When an aluminum-on-zinc substitution in CaZnF5 (calcium zinc fluoride) [C2/c] (sublattice concentration 1/4) is calculated with PBEsol, the density of states within about 0.4 eV of the Fermi level is 0.725 states/eV per atom.
We ran mBEEF on HfMn2Pt9 [P4/mmm] and found that its density of states within about 0.4 eV of the Fermi level is 0.666 states/eV per atom, its spin polarisation near the Fermi level is 21.70 % and its largest spin moment on one atom is 4.169 μB.
We ran r2SCAN+rVV10 on TiNbCN(001) surface [C2/m] (thickness t = 15.5 Å) and found that its calculated band gap is 0.00 eV.
We ran r2SCAN on Al2NP(11-20) surface [R3m] (thickness t = 5.2 Å) and found that its mean distance to the nearest neighbour is 1.961 Å, its distance between the film's outermost nuclei is 4.288 Å and its shortest distance between two atoms is 1.800 Å.
When Cd2Si2SbAs3 [C2] is calculated with r2SCAN, the transverse speed of sound in a polycrystal is 2.494 km/s and the elastic Debye temperature is 281.3 K.
We ran r2SCAN on a neutral V vacancy in Ti4TaV3C4 [R3m] (24-atom cell) and found that its density of states within about 0.4 eV of the Fermi level is 0.652 states/eV per atom.
When the (110) surface of Hf3ZrC4 [P4/mmm] (6.9 Å film) is calculated with SevenNet-l3i5 (machine-learned potential), the surface energy is 1.96 J/m².
We ran PET-OMAD-S (machine-learned potential) on intermetallic Ti3W4(0001) surface [R-3m] (thickness t = 19.0 Å) and found that its surface energy is 3.28 J/m².
We ran PBEsol on Al4Zr4Te3Se [I4mm] and found that its density of states within about 0.4 eV of the Fermi level is 0.682 states/eV per atom and its energy of mixing from AlZrTe and AlZrSe in the P4/nmm structure is 12.66 meV/atom.
We ran HSE06 on intermetallic MnCo4Pd(110) surface [P2/m] (thickness t = 4.4 Å) (remark: doubtful: it includes the strain energy of another functional's geometry) and found that its surface energy is 1.45 J/m².
When the neutral antimony self-interstitial in La3Sb2S [P-3m1] (24-atom host supercell, chemical potentials taken from the elemental phases) is calculated with HSE06 (remark: doubtful: it includes the strain energy of another functional's geometry), the formation energy is 1.84 eV.
When BaSrAg2Sb2Se6 [Pm] is calculated with r2SCAN, the electron effective mass is 0.27 electron masses.
When a chlorine-on-sulfur substitution (next to 1 Cu and 3 In) in CuInS2 (copper indium sulfide) [R3m] (sublattice concentration 1/14) is calculated with r2SCAN, the lattice constant a is 3.950 Å, the lattice constant c is 19.28 Å, the mean distance from the doped site to its 4 nearest neighbours is 2.775 Å and the change in volume per atom is 2.182 %.
We ran LDA on LaScTiRuO6 [R3] (remark: doubtful: it includes the strain energy of another functional's geometry) and found that its formation energy is -3.05 eV per atom.
When the (100) surface of Cu3In [I4/mmm] (9.5 Å film) is calculated with MACE-MPA-0 (machine-learned potential), the surface energy is 1.07 J/m².
We ran r2SCAN+D3(BJ) on a neutral H interstitial in Y2ScGaN4 [C2/m] (32-atom cell, from the pure elements) (remark: doubtful: it includes the strain energy of another functional's geometry) and found that its formation energy is 0.32 eV.